DFT results

Crystal, Symmetry, Case, Theory, Remark, Result
(O2)_i in low-density a-InGaZnO4 (ρ = 5.24 g cm⁻³), -, "next to a void, where at charge 0 it settles as triplet-state O2, both O atoms lacking metal bonds, Fermi level at the bottom of the conduction band, O2 gas as the reference state", HSE, "a learned potential made the glass; not checked against measurements, and a related check on crystals missed; without dispersion; one site in one model", formation energy at charge 0 0.06 eV
a single W adatom on Mo(110) with Si in a quarter of its top layer, -, -, GGA-PBEsol, not checked against measurements; the added element's arrangement is assumed, "ΔE_hop, easy direction 1.047 eV; surface exchange barrier 0.740 eV"
Al2Pt, Fm-3m, "fluorite structure, uniaxial tension along [110], all other stress components relaxed", r²SCAN, past the first instability in r2SCAN, ρv² of the slowest elastic wave at 20% elongation -5.2 GPa
monoclinic HfO2, P21/c, "W replacing Hf neighboring Si replacing Hf, charge +2, C1 symmetry, local vibrational mode: the highest of 2, mainly a stretch of O-Si", r²SCAN, -, squared amplitude of the normalised mass-weighted eigenvector on one O atom at a distance of 1.64 Å from the defect Si 0.72; proportion of the vibrational mode's kinetic energy localised on the silicon of the defect 0.19; squared amplitude of the normalised mass-weighted eigenvector on one O atom at a distance of 1.71 Å from the defect Si 0.04
bare Pt(111), -, "reaction [C5H14NSi]* + Hf(NMe2)4 → NMe2* + [C5H14NSi]Hf(NMe2)3* (Hf(NMe2)4 = tetrakis(dimethylamido)hafnium) at a full inhibitor layer of (dimethylamino)trimethylsilane (bound by SiMe3(NMe2) → SiC5H14N* + ½ H2; 1.8 per nm²), 1.67 nm² cell", r2SCAN+rVV10, -, shorter active Hf-N distance in the transition state 2.30 angstrom; longer reacting Hf-N distance at the transition state 2.61 angstrom; N–Pt distance between the reacting atoms in the transition state 2.69 angstrom
gaseous GeH3(SiH3), -, -, PBE0-D3(BJ), -, electric dipole moment 0.09 D; E_HOMO -8.28 eV; calculated HOMO-LUMO energy gap 7.96 eV; zero-point vibrational energy 124.5 kJ/mol; standard molar entropy at 298 K 292 J/(mol K); harmonic wavenumber of the most intense infrared absorption 784 1/cm
"Cu(acac) + H2 → CuH2(acac) (oxidative addition, gas phase)", -, acac: acetylacetonate, PW6B95-D3(BJ) on a saddle from the learned potential OrbMol-v2, not checked against measurements; DFT didn't confirm this saddle, "transition-state electronic energy relative to the separated reactants (triplet path, step 1 of 2) 242.5 kJ/mol; transition-state electronic energy relative to the separated reactants (triplet path, step 2 of 2) 304.3 kJ/mol"
NbC, Fm-3m, "Ru diffusing by the vacancy mechanism, on the C sublattice, in a pair with one C vacancy", optB86b-vdW on r2SCAN geometries, not checked against measurements, "vacancy–solute binding energy, positive for attraction 0.03 eV"
a-Si3N4 with an areal density of 4.3 per nm² for NH2 and 4.3 per nm² for NH, -, "tetrakis(tert-butoxo)hafnium adsorbed on a full inhibitor layer of acetylacetone (enol) (bound by Hacac + NH2* → C5H7O2* + NH3; 3.4 per nm²), slab cell with a surface area of 1.16 nm²", transition-state theory on ωB97M-V//r2SCAN+rVV10, not checked against measurements; crowded by its periodic images; one patch of a glass that a learned potential made; the slab has a lower form; with estimated vibrations, "Ea(molecular desorption, 250 °C) in the Arrhenius rate law 1.05 eV; lg(k_des/s⁻¹), molecular desorption, T = 150 °C 8.3; lg(k_des/s⁻¹), molecular desorption, T = 250 °C 10.7; lg(k_des/s⁻¹), molecular desorption, T = 350 °C 12.3"
BF3 adsorbed on bare α-Al2O3(0001), -, "coverage 0.73 per nm², intact", ωB97M-V//r2SCAN+rVV10, "not checked against measurements; partly dissociated, with a bond stretched by over 18%", adsorption energy (negative if bound) -1.74 eV
fcc Cu, -, "single vacancy neighboring a vanadium substitutional, at the lowest point of the migration energy curve", r²SCAN, -, local moment of the impurity atom 2.0 μ_B; defect-induced magnetic moment change ΔM 2.8 μ_B
zinc blende GaAs, -, "Ga antisite on the As site, charge -1, spin 1/2, about C3v symmetry, nucleus: As with 4 Ga at 2.45 Å, 7.96 Å from the atom with the most spin, mean of 3 alike", HSE, the isotropic part lacks core polarization; in a test radical the isotropic part was over 25% off the all-electron value, ⁷⁵As isotropic hfcc 4.97 MHz; ⁷⁵As anisotropic HFCC (A∥ − A_iso)/2 3.00 MHz
the reaction Ni(CH2CHCH2)2* → Ni(CH2CHCH2)(CH2CCH2)* + H* on Si-terminated NiSi2(111), -, -, harmonic transition-state theory on optB88-vdW//rev-vdW-DF2, "the same calculation in rev-vdW-DF2 missed its lab check on barriers; the barrier may be too low, as DFT didn't follow the whole path", "log10 of the forward rate constant in s⁻¹ at 200 °C -0.5; log10 of the forward rate constant in s⁻¹ at 300 °C 1.9; log10 of the forward rate constant in s⁻¹ at 400 °C 3.7; lg(k_rev/s⁻¹) at 300 °C, site-normalised, unit coverages 3.6; log10 of the fraction of gas-phase collisions with the surface that lead to reaction at 300 °C 0.0"
amorphous AlOF, -, "ligand transfer F* + Sn(acac)2 → acac* + SnF(acac), which hands acac to a top Al atom (originally bonded to 4 F and 2 O), A = 1.39 nm² per surface cell", ωB97M-V//r2SCAN+rVV10, not checked against measurements; one site of one small amorphous model; the product has a lower form; the starting site has a lower form, reaction energy ΔE = E(separated products) − E(separated reactants) 1.09 eV; product desorption energy 0.99 eV
RuOF4 on Ru(0001), -, -, r2SCAN+rVV10//rev-vdW-DF2, the same calculation in rev-vdW-DF2 missed its lab check on binding energies, free energy of adsorption with harmonic vibrational contributions at 200 °C and 10 Pa -4.07 eV; free energy of adsorption with harmonic vibrational contributions at 300 °C and 10 Pa -3.80 eV; free energy of adsorption with harmonic vibrational contributions at 400 °C and 10 Pa -3.53 eV
"dried amorphous SiO2, with strained, exposed Si and 1.4 free OH per nm²", -, "surface O atom (bonded to 2 Si, and to Hf of the adsorbate; 0.8 Å below the adsorbate-free surface's top heavy atom) beside intact adsorbed Hf(OMe)4, coverage 0.69 per nm²", r2SCAN+rVV10, "one small patch, and a learned potential made the glass; the surface is metastable, as it has a lower form; at best metastable, as a reacted form is lower", d_min(O–Si) 1.67 angstrom; longest O–Si bond length 1.88 angstrom; d(O–Hf_ads) 2.07 angstrom